DFT results

terlinguaite (Hg₂OCl)
functional: r2SCAN+rVV10
electron effective mass: 0.72 m₀

LiRb₂BS₃ (C2)
functional: r2SCAN+rVV10
electron effective mass: 2.60 m₀